{"formula": "initially clean Rh(100) after adsorption of 3.5 O atoms per nm²", "case": "1.15 nm² cell", "xc": "r2SCAN+rVV10", "remark": "from a provisional projection; its electronic state is in doubt", "mean ICOHP of the intact back bonds to Rh before the modification (surface Rh bonded to 1 O of the added atoms) [eV]": -1.33, "mean ICOHP of the intact back bonds to Rh after the modification (surface Rh bonded to 1 O of the added atoms) [eV]": -1.20}